compound, symmetry, case, method, result
RbCuUS3, Cmcm, "(010) surface, ending in Rb over 2 S", DFT-r2SCAN, perpendicular relaxation of the outermost rubidium atoms away from the slab's central plane -0.36 Å
beta-ZnP2O6 (100), -, "top layer a half layer of O, then O and 2 P, from the bulk band edges", DFT-HSE06, electron affinity χ 4.61 eV